Relaxed structures from a DFT study of interstitial H near the interface of Al2O3 on In-terminated InAs(001)

They can include metastable forms and reference structures, such as a clean host or a free molecule. Learned potentials proposed many of the starting structures, and made any amorphous part.

A periodic cell (Al62As40H3In48O104, net moment 1 μB), relaxed in r2SCAN:
257
Lattice="12.2171 0 0 0 12.2171 0 -0.1269 -0.2775 28.9809" pbc="T T T"
In 3.325 5.413 0.137
In 2.68 0.167 0.348
In 6.404 8.67 0.397
In 9.087 6.156 0.606
In 11.984 9.05 0.633
In 9.283 11.747 0.605
In 6.149 2.974 0.722
As 1.378 4.163 1.469
As 4.521 7.326 1.628
As 1.504 10.592 1.844
As 10.723 1.31 1.867
As 4.407 1.44 1.903
As 7.442 10.529 1.952
As 7.631 4.594 2.094
As 10.676 7.445 2.197
In 3.07 8.947 3.224
In 0.122 5.78 3.294
In 9.187 2.912 3.375
In 2.865 2.982 3.359
In 5.95 12.101 3.424
In 5.968 6.044 3.476
In 9.053 9.054 3.484
In 0.033 12.083 3.463
As 1.555 7.434 4.804
As 7.583 1.393 4.852
As 4.45 4.443 4.906
As 10.736 4.391 4.9
As 4.492 10.476 4.88
As 10.654 10.566 4.929
As 1.498 1.414 4.972
As 7.536 7.525 4.981
In 6.036 2.907 6.386
In 9.131 5.934 6.369
In -0.027 8.943 6.354
In 3.015 12.041 6.425
In 9.091 12.085 6.423
In 12.161 2.884 6.503
In 3.003 5.988 6.472
In 6.046 9.054 6.49
As 4.548 1.359 7.936
As 7.577 4.43 7.904
As 10.639 7.453 7.912
As 1.459 10.511 7.901
As 10.597 1.372 7.977
As 1.471 4.438 7.978
As 4.558 7.488 7.988
As 7.58 10.581 7.988
In 9.108 8.983 9.445
In 3.041 9.067 9.442
In 12.134 12.021 9.437
In 3.003 2.882 9.456
In 9.065 2.916 9.474
In 6.073 5.925 9.495
In 12.102 5.906 9.489
In 6.065 12.106 9.532
As 1.512 7.469 10.852
As 1.421 1.368 10.955
As 4.535 4.372 11.004
As 7.597 7.462 11.008
As 10.633 10.506 10.978
As 4.511 10.591 11.034
As 7.579 1.432 11.068
As 10.585 4.374 11.057
In 2.96 5.948 12.416
In 0.062 8.99 12.382
In 2.948 -0.073 12.524
In 6.025 8.979 12.499
In 9.139 12.073 12.505
In 12.096 2.789 12.565
In 6.035 2.918 12.636
In 9.111 5.957 12.584
As 10.865 7.435 13.889
As 1.406 4.442 13.973
As 4.387 7.498 13.951
As 1.433 10.562 14.003
As 7.53 10.591 13.957
As 10.713 1.182 14.218
As 4.421 1.407 14.156
As 7.499 4.52 14.191
In 9.296 9.102 15.144
In 8.807 2.554 15.318
In 3.161 3.295 15.491
In -0.004 5.932 15.599
In 5.762 5.971 15.617
In 2.924 9.12 15.566
In 5.856 11.906 15.574
H 8.367 7.648 15.711
In 12.059 11.622 15.802
O 7.209 1.322 15.916
O 4.692 10.132 16.202
O 11.095 9.808 16.287
O 3.995 5.014 16.469
O 6.435 7.559 16.857
O 11.091 5.07 17.017
O 1.415 6.822 16.975
Al 5.216 8.754 17.192
O 1.346 0.08 17.274
O 2.294 2.695 17.308
O 3.826 7.704 17.264
O 8.515 9.707 17.313
O 8.88 2.636 17.399
Al 3.039 6.118 17.508
Al 8.024 7.952 17.557
O 1.807 9.666 17.569
Al 7.2 1.4 17.68
O 8.204 5.333 17.75
O 9.818 7.635 17.676
O 5.844 0.211 17.778
O 11.397 1.626 17.787
Al 0.882 1.676 17.87
Al 9.867 5.89 17.86
Al 10.661 9.196 17.876
Al 1.283 8.129 18.177
O 8.532 0.44 18.428
Al 8.158 3.785 18.523
O 5.862 9.667 18.523
Al 8.712 10.947 18.522
Al 1.912 11.154 18.487
Al 9.894 1.713 18.695
O 6.629 2.84 18.653
O 10.471 10.741 18.776
Al 5.203 11.252 18.835
Al 2.806 3.234 18.936
O 2.552 4.983 18.899
O 11.962 8.533 18.991
O 5.489 5.227 19.342
O 7.544 7.695 19.3
O 3.501 11.249 19.293
O 2.297 7.464 19.439
O 1.495 2.143 19.524
O 9.883 5.829 19.627
O 9.073 2.998 19.842
Al 5.676 3.619 19.942
Al 6.33 6.566 19.931
O 8.142 10.174 19.943
O 0.772 11.597 19.876
O 4.099 2.764 20.075
Al 6.647 9.186 20.133
Al 11.175 11.548 20.158
O 10.531 0.949 20.32
Al 1.898 5.786 20.399
O 0.15 6.232 20.412
O 5.252 7.944 20.356
O 11.391 3.418 20.5
Al 11.075 5.08 20.635
Al 3.532 7.962 20.573
O 5.725 10.989 20.594
Al 11.654 7.912 20.657
Al 0.704 2.814 20.919
Al 9.033 6.608 21.002
O 9.907 8.142 21.092
Al 4.038 11.003 21.24
O 7.384 6.114 21.318
O 3.054 9.494 21.349
Al 1.444 0.064 21.404
Al 9.953 2.404 21.36
O 1.672 4.2 21.376
O 6.387 3.688 21.547
O 3.126 6.5 21.5
Al 8.93 9.776 21.473
O 3.166 0.343 21.578
O 10.611 10.558 21.55
Al 4.099 1.916 21.726
O 5.739 1.228 21.786
O 7.392 8.791 21.923
O 10.061 5.462 22.039
O 0.691 1.488 22.066
O 0.387 8.282 22.063
O 8.622 1.679 22.32
O 8.151 11.185 22.332
Al 6.438 11.838 22.284
O 0.871 10.996 22.401
Al 1.73 9.39 22.633
Al 6.969 2.396 22.688
Al 6.848 5.157 22.727
O 3.422 3.051 22.945
O 4.959 10.951 22.887
O 10.869 3.019 22.981
O 5.11 5.398 23.145
H 4.554 8.905 23.079
Al 11.473 10.848 23.108
Al 1.782 4.232 23.225
Al 3.683 6.625 23.16
O 4.906 8.004 23.167
O 0.398 5.425 23.306
Al 8.875 0.221 23.413
Al 6.715 8.138 23.404
O 10.791 0.27 23.457
O 7.912 3.951 23.495
Al 10.851 4.894 23.573
O 2.2 7.84 23.596
Al 11.978 1.707 23.65
Al 0.359 7.23 23.706
O 7.04 0.518 23.813
Al 4.562 3.926 24.015
O 7.279 6.573 24.002
O 2.63 10.192 23.973
O 5.844 2.7 24.15
O 2.851 5.359 24.188
O 10.871 6.746 24.232
O 11.779 9.525 24.2
O 0.954 3.045 24.255
Al 4.026 11.157 24.364
O 6.633 9.139 24.88
O 8.943 11.382 24.918
O 4.32 0.511 25.047
Al 8.345 3.64 25.145
O 10.023 4.323 25.237
O 0.57 0.837 25.263
Al 6.327 1.26 25.285
Al 2.452 8.91 25.284
Al 7.495 10.529 25.521
O 4.565 4.572 25.715
O 0.89 7.733 25.658
O 4.314 10.062 25.745
O 8.085 2.019 25.82
Al 7.319 6.356 25.818
O 3.668 7.631 25.761
Al 1.23 2.407 25.871
Al 3.394 5.859 25.862
Al 10.456 6.837 25.898
Al 12.053 9.328 25.935
O 7.263 4.587 26.227
Al 5.246 8.488 26.187
O 6.456 11.765 26.244
O 1.47 10.136 26.314
O 8.809 7.055 26.377
O 11.381 10.933 26.457
Al 9.709 11.208 26.513
Al 0.69 11.773 26.507
Al 3.99 1.324 26.581
O 2.736 2.427 26.627
O 5.546 2.147 26.705
O 5.978 6.996 26.653
Al 10.879 4.101 26.822
O 11.57 5.749 26.814
O 10.835 8.341 26.775
O 8.494 9.923 26.845
Al 5.689 3.913 26.858
O 0.126 3.144 26.993
Al 5.089 10.997 27.071
O 2.31 5.659 27.2
Al 0.836 6.681 27.178
Al 8.642 1.783 27.543
O 3.957 -0.069 27.718
O 9.432 0.213 27.685
Al 9.215 8.544 27.669
O 5.549 9.45 27.736
O 9.978 2.912 27.772
O 0.954 0.431 28.036
H 9.618 5.188 28.146
O 5.042 4.197 28.471
O 0.921 7.601 28.591
O 7.488 1.667 28.795
In 11.895 2.084 28.801
O 8.144 7.691 28.836
O 10.112 9.7 28.86

A periodic cell (Al62As40H3In48O104, charge -1), relaxed in r2SCAN:
257
Lattice="12.2171 0 0 0 12.2171 0 -0.1269 -0.2775 28.9809" pbc="T T T"
O 10.111 9.993 0.053
In 2.721 0.165 0.342
In 11.941 9 0.432
In 6.166 2.977 0.568
In 8.957 6.124 0.574
In 6.308 8.769 0.57
In 9.249 11.856 0.636
As 1.416 4.212 1.44
As 4.448 7.32 1.67
As 1.459 10.549 1.758
As 10.771 1.332 1.916
As 4.423 1.5 1.875
As 7.43 10.628 2.014
As 7.553 4.554 2.107
As 10.662 7.407 2.069
In 0.095 5.796 3.243
In 3.001 8.967 3.216
In 2.88 3.03 3.331
In 9.179 2.924 3.36
In 9.089 9.042 3.393
In 0.055 12.041 3.442
In 5.93 6.037 3.486
In 5.907 12.169 3.457
As 1.516 7.433 4.811
As 1.51 1.421 4.931
As 7.583 1.418 4.883
As 10.727 4.416 4.886
As 4.431 4.454 4.948
As 7.545 7.547 4.929
As 4.458 10.492 4.872
As 10.648 10.548 4.914
In 9.123 5.966 6.348
In 6.041 2.934 6.415
In 12.174 8.947 6.367
In 3.002 12.063 6.421
In 9.091 12.076 6.418
In 12.163 2.886 6.463
In 2.977 6.007 6.492
In 6.049 9.065 6.452
As 4.54 1.37 7.942
As 7.587 4.473 7.911
As 10.624 7.461 7.931
As 1.452 10.527 7.901
As 10.603 1.382 7.959
As 1.449 4.434 7.985
As 4.569 7.508 7.979
As 7.57 10.58 7.99
In 3.056 9.092 9.436
In 12.135 12.041 9.44
In 2.997 2.89 9.468
In 9.082 2.942 9.459
In 12.09 5.909 9.507
In 6.084 5.961 9.517
In 9.101 8.996 9.471
In 6.058 12.117 9.539
As 1.528 7.475 10.825
As 1.43 1.366 10.98
As 7.578 1.469 11.037
As 4.554 4.368 10.997
As 10.63 10.538 10.983
As 4.505 10.614 11.048
As 10.58 4.378 11.086
As 7.603 7.487 11.053
In 2.978 5.949 12.395
In 0.088 9.012 12.356
In 9.128 -0.09 12.496
In 2.969 -0.05 12.583
In 12.12 2.807 12.59
In 9.114 5.975 12.647
In 6.056 9.05 12.551
In 6.04 2.912 12.664
As 10.928 7.445 13.857
As 4.369 7.538 13.898
As 1.472 4.42 13.975
As 1.425 10.572 14.01
As 7.509 10.729 13.971
As 10.664 1.245 14.218
As 4.455 1.414 14.225
As 7.468 4.534 14.22
In 9.197 9.036 15.007
H 8.047 7.678 15.083
In 8.784 2.61 15.421
In 3.201 3.31 15.572
In 0.019 5.9 15.554
In 5.709 6.048 15.617
In 2.906 9.116 15.597
In 11.976 11.648 15.749
In 5.855 11.923 15.742
O 7.194 1.348 16.048
O 4.736 10.114 16.109
O 10.925 9.883 16.161
O 4.026 5.03 16.546
O 10.866 5.021 16.712
O 6.475 7.626 16.824
O 1.422 6.709 16.949
O 3.871 7.691 17.08
O 1.171 0.032 17.236
Al 5.216 8.796 17.181
O 9.612 7.584 17.328
O 2.408 2.566 17.359
O 8.495 9.722 17.375
O 8.94 2.661 17.465
O 1.707 9.575 17.522
Al 3.05 6.148 17.63
Al 9.765 5.864 17.702
Al 7.935 8.037 17.677
Al 10.515 9.163 17.721
Al 7.258 1.343 17.816
O 11.47 1.77 17.81
O 8.106 5.285 17.841
O 6.013 0.061 17.978
Al 0.938 1.642 17.963
Al 1.199 8.025 18.144
Al 1.838 11.103 18.411
O 8.671 0.459 18.471
Al 8.204 3.754 18.629
O 5.744 9.62 18.604
Al 8.713 10.963 18.593
Al 10 1.751 18.74
O 11.748 8.244 18.652
O 6.72 2.762 18.789
O 10.476 10.654 18.791
O 3.426 11.435 18.891
Al 2.943 3.109 18.978
O 2.623 4.843 18.964
Al 5.097 11.216 19.038
O 2.486 7.324 19.195
O 7.541 7.692 19.348
O 5.51 5.111 19.494
O 10.025 5.849 19.454
O 1.59 2.137 19.619
O 9.216 3.026 19.898
O 0.801 11.585 19.885
Al 6.379 6.485 19.955
O 8.01 10.252 19.985
O 4.232 2.608 20.106
Al 5.789 3.519 20.097
Al 6.555 9.164 20.233
Al 11.217 11.509 20.155
O 10.632 0.938 20.328
O 0.284 6.223 20.286
Al 1.957 5.656 20.428
O 5.271 7.813 20.364
H 0.837 9.013 20.393
O 11.569 3.417 20.523
Al 11.185 5.083 20.53
Al 3.557 7.926 20.483
Al 11.665 7.944 20.489
Al 9.116 6.609 20.837
O 9.848 8.202 20.806
O 5.521 10.746 20.81
Al 0.849 2.784 21.085
O 7.511 6.06 21.258
O 2.996 9.38 21.275
Al 10.118 2.405 21.391
Al 8.941 9.731 21.429
Al 1.55 -0.12 21.464
O 3.085 6.537 21.468
O 10.61 10.538 21.525
O 3.305 0.053 21.629
O 6.708 3.57 21.613
O 1.728 4.232 21.622
O 5.947 1.065 21.669
Al 4.236 1.599 21.651
O 10.168 5.543 21.883
O 7.365 8.808 21.946
O 0.85 1.363 22.138
Al 1.331 9.086 22.108
Al 4.04 10.593 22.069
O 12.074 8.03 22.183
Al 6.604 11.706 22.234
O 8.789 1.684 22.366
O 0.829 10.805 22.419
O 8.291 11.162 22.373
Al 7.088 2.155 22.637
Al 7.105 5.144 22.724
O 3.877 2.677 22.936
Al 4.035 6.44 22.936
O 11.009 2.97 22.968
O 5.286 5.182 22.985
Al 11.413 10.764 23.121
O 4.841 7.943 23.165
O 5.421 10.92 23.229
Al 1.558 4.585 23.425
Al 6.547 8.175 23.392
Al 8.997 0.208 23.457
O 10.872 0.226 23.509
O 8.494 4.361 23.536
O 0.125 5.525 23.549
Al 10.458 4.936 23.61
O 1.725 8.291 23.623
Al 12.093 1.69 23.679
O 3.076 10.546 23.691
O 7.181 0.6 23.819
Al -0.045 7.348 23.844
Al 4.814 3.734 23.913
O 7.229 6.627 23.957
O 2.898 5.631 24.064
O 6.39 2.882 24.221
O 1.159 3.101 24.293
O 11.352 9.479 24.282
O 10.443 6.697 24.361
Al 4.361 11.365 24.529
Al 2.537 9.24 24.863
O 6.605 9.069 24.997
O 8.963 11.371 24.973
O 4.604 0.755 25.111
Al 8.322 3.655 25.145
O 0.607 0.9 25.282
Al 6.528 1.292 25.376
O 10.061 4.141 25.382
O 4.493 4.445 25.544
Al 7.526 10.473 25.543
Al 3.638 6.085 25.737
Al 7.212 6.428 25.735
O 0.45 7.596 25.653
O 3.459 7.914 25.679
O 8.192 2.047 25.95
Al 1.359 2.44 25.905
Al 11.96 9.275 25.922
O 4.32 10.246 25.864
O 1.417 10.182 25.951
Al 10.344 6.847 26.078
Al 5.098 8.541 26.108
O 7.228 4.67 26.178
O 5.551 6.806 26.292
O 6.539 11.756 26.287
Al 0.686 11.768 26.442
O 8.631 7.133 26.503
O 11.405 10.884 26.596
Al 9.73 11.201 26.563
Al 4.165 1.383 26.704
O 5.703 2.246 26.819
O 2.786 2.313 26.812
Al 5.656 4.029 26.777
Al 10.952 4.04 26.876
O 8.468 9.979 26.943
O 0.234 3.142 27.038
O 2.424 5.743 27.03
O 11.464 5.726 27.025
O 10.719 8.363 26.986
Al 0.834 6.633 27.094
Al 5.223 10.98 27.201
Al 8.768 1.818 27.641
O 9.544 0.243 27.72
O 5.569 9.343 27.738
O 4.153 -0.023 27.834
Al 9.081 8.578 27.797
O 0.995 0.352 28.023
O 10.111 2.922 27.975
H 9.192 5.107 28.06
O 5.039 4.306 28.41
O 0.997 7.567 28.521
In 11.992 2.052 28.826
O 7.619 1.593 28.912
In 3.164 5.219 28.972
O 7.993 7.717 28.957

A periodic cell (Al62As40H3In48O104, charge -1), relaxed in r2SCAN:
257
Lattice="12.2171 0 0 0 12.2171 0 -0.1269 -0.2775 28.9809" pbc="T T T"
In 6.366 8.335 0.011
In 3.282 5.386 0.099
In 2.723 0.169 0.389
In 12.043 9.041 0.527
In 9.21 11.716 0.543
In 9.183 6.14 0.597
In 6.172 2.947 0.661
As 1.375 4.112 1.468
As 4.533 7.269 1.58
As 7.349 10.362 1.761
As 1.528 10.561 1.829
As 10.7 1.238 1.852
As 4.459 1.434 1.922
As 7.668 4.565 2.051
As 10.749 7.457 2.169
In 3.11 8.923 3.177
In 9.2 2.87 3.337
In 0.136 5.752 3.267
In 9.015 9.046 3.349
In 6.042 12.003 3.317
In 2.88 2.955 3.351
In 5.995 6 3.424
In 0.022 12.034 3.436
As 7.592 1.343 4.818
As 1.584 7.408 4.779
As 4.523 10.462 4.839
As 1.493 1.375 4.945
As 4.465 4.426 4.895
As 10.738 4.364 4.874
As 7.552 7.507 4.926
As 10.626 10.509 4.885
In 6.047 2.866 6.349
In 9.129 5.915 6.324
In -0.028 8.912 6.307
In 6.055 9.02 6.445
In 3.026 12.007 6.379
In 9.102 12.052 6.396
In 12.163 2.856 6.47
In 3.018 5.971 6.462
As 4.541 1.333 7.91
As 7.579 4.41 7.875
As 10.638 7.425 7.886
As 1.455 10.49 7.867
As 10.596 1.355 7.961
As 1.468 4.412 7.958
As 4.567 7.477 7.981
As 7.574 10.556 7.968
In 2.998 2.856 9.438
In 9.105 8.96 9.421
In 3.034 9.058 9.425
In 12.14 12.005 9.414
In 9.063 2.904 9.458
In 6.08 5.903 9.481
In 12.096 5.881 9.472
In 6.055 12.086 9.513
As 1.504 7.447 10.825
As 10.629 10.492 10.945
As 1.418 1.35 10.957
As 7.56 1.429 11.043
As 4.532 4.344 10.982
As 7.597 7.448 11
As 4.492 10.59 11.027
As 10.57 4.367 11.065
In 2.959 5.928 12.39
In 0.035 8.954 12.354
In 6.026 8.986 12.494
In 9.101 12.04 12.462
In 2.958 -0.062 12.557
In 12.103 2.792 12.568
In 6.012 2.896 12.647
In 9.107 5.968 12.614
As 4.366 7.502 13.899
As 10.823 7.485 13.918
As 1.398 4.455 13.975
As 1.414 10.529 13.963
As 7.493 10.622 13.952
As 10.641 1.189 14.165
As 4.435 1.397 14.207
As 7.451 4.536 14.193
In 9.215 9.141 15.214
In 8.747 2.559 15.331
In 3.179 3.335 15.499
In -0.009 5.972 15.596
In 5.723 6.042 15.645
In 2.902 9.112 15.57
H 8.338 7.65 15.726
In 11.985 11.617 15.694
In 5.854 11.88 15.712
O 7.165 1.328 15.965
O 4.715 10.1 16.097
O 11.023 9.849 16.305
O 3.989 5.06 16.488
O 6.401 7.605 16.879
O 11.01 5.188 16.979
O 1.39 6.81 16.99
O 3.795 7.739 17.132
O 1.136 0.074 17.168
Al 5.181 8.81 17.221
O 2.328 2.644 17.268
O 8.275 9.816 17.254
O 8.844 2.699 17.379
O 1.714 9.651 17.505
Al 3.029 6.155 17.589
Al 7.961 8.063 17.615
Al 7.209 1.401 17.742
O 11.379 1.803 17.702
O 9.768 7.767 17.72
Al 0.853 1.7 17.808
O 8.182 5.403 17.808
O 5.954 0.129 17.907
Al 9.829 5.997 17.89
Al 10.773 9.214 17.935
Al 1.316 8.114 18.205
O 8.607 0.485 18.405
Al 1.817 11.19 18.379
Al 8.137 3.831 18.532
Al 8.643 10.974 18.513
O 5.68 9.694 18.609
Al 9.918 1.788 18.659
O 6.634 2.845 18.685
O 10.412 10.723 18.778
Al 2.832 3.155 18.922
O 2.555 4.901 18.88
O 3.387 11.545 18.885
Al 5.061 11.305 18.997
O 12.021 8.53 19.066
O 2.446 7.356 19.316
O 7.507 7.769 19.317
O 5.531 5.223 19.373
O 1.488 2.1 19.46
O 9.954 5.908 19.643
O 9.119 3.065 19.804
O 0.745 11.563 19.848
Al 5.693 3.616 19.997
Al 6.37 6.574 19.966
O 8.042 10.25 19.954
O 4.118 2.733 20.081
Al 11.162 11.571 20.137
Al 6.548 9.228 20.202
O 10.583 1.001 20.257
Al 1.949 5.695 20.401
O 0.23 6.254 20.44
O 5.255 7.895 20.384
O 11.445 3.437 20.458
Al 11.144 5.099 20.616
Al 3.546 7.928 20.601
O 5.529 10.904 20.75
Al 11.68 7.922 20.757
Al 0.721 2.734 20.883
Al 9.1 6.613 21.067
O 9.922 8.168 21.122
O 2.952 9.457 21.221
Al 10.004 2.448 21.313
O 1.711 4.112 21.342
O 7.451 6.136 21.337
Al 1.511 -0.08 21.404
O 3.119 6.453 21.492
Al 8.888 9.815 21.473
O 10.565 10.594 21.495
O 3.246 0.216 21.588
O 6.479 3.71 21.556
Al 4.104 1.822 21.707
O 5.79 1.271 21.765
O 7.38 8.851 21.949
Al 4.066 10.745 21.902
O 0.761 1.404 22.024
O 10.138 5.447 22.039
O 0.367 8.239 22.215
O 8.685 1.751 22.262
O 8.206 11.277 22.334
Al 6.539 11.938 22.277
O 0.771 10.932 22.421
Al 7.02 2.433 22.729
Al 1.756 9.384 22.722
Al 6.888 5.192 22.753
O 3.462 2.995 22.933
O 10.968 3.014 22.936
O 5.149 5.348 23.095
Al 3.813 6.655 23.12
Al 11.355 10.841 23.092
Al 1.864 4.146 23.184
O 4.893 8.013 23.165
O 5.36 11.031 23.173
O 0.481 5.336 23.286
Al 8.92 0.322 23.411
Al 6.581 8.195 23.395
O 3.009 10.509 23.434
O 10.801 0.32 23.455
O 7.953 3.987 23.534
Al 12.051 1.673 23.605
Al 10.921 4.84 23.569
O 2.341 7.784 23.611
Al 0.488 7.097 23.721
O 7.142 0.75 23.793
Al 4.559 3.954 24.01
O 7.253 6.626 24.034
O 2.921 5.294 24.147
O 5.86 2.776 24.213
O 1.021 2.978 24.244
O 10.97 6.647 24.252
H 1.096 9.483 24.279
O 11.067 9.671 24.309
Al 4.193 11.24 24.437
O 8.877 11.515 24.941
O 6.62 9.124 24.966
O 4.379 0.607 25.117
Al 8.351 3.692 25.189
O 10.066 4.258 25.244
O 0.663 0.778 25.292
Al 6.346 1.328 25.304
Al 2.363 8.808 25.258
Al 7.509 10.53 25.538
O 0.878 7.622 25.627
O 4.61 4.651 25.731
O 4.179 10.076 25.745
Al 3.343 5.84 25.827
Al 7.345 6.453 25.828
Al 11.995 9.382 25.781
O 8.079 2.092 25.907
Al 1.272 2.366 25.872
Al 10.517 6.842 25.898
O 3.649 7.606 25.863
Al 5.207 8.524 26.123
O 6.423 11.758 26.214
O 7.289 4.68 26.262
O 1.488 10.098 26.333
O 8.869 7.109 26.355
Al 9.763 11.251 26.436
Al 4.028 1.397 26.648
O 11.429 10.95 26.553
Al 0.753 11.74 26.557
O 2.758 2.483 26.678
O 5.592 2.205 26.789
Al 10.9 4.056 26.824
O 6.073 7.126 26.82
O 10.948 8.319 26.821
O 8.574 9.946 26.827
Al 5.72 3.983 26.865
O 11.549 5.712 26.878
O 0.125 3.072 26.979
Al 5.042 11.015 27.054
O 2.269 5.58 27.168
Al 0.821 6.642 27.187
Al 8.671 1.778 27.582
Al 9.298 8.563 27.649
O 9.479 0.218 27.667
O 5.492 9.484 27.701
O 3.972 -0.023 27.75
O 10.002 2.916 27.848
O 1.005 0.421 28.086
H 9.508 5.147 28.088
O 5.067 4.242 28.49
O 1.001 7.488 28.645
In 11.884 2.027 28.793
O 8.251 7.687 28.84
O 7.551 1.571 28.87
O 10.143 9.683 28.893
